1. Ba2As3P3 in Cm: r2SCAN meta-GGA mean atomic volume 26.7 Å^3/atom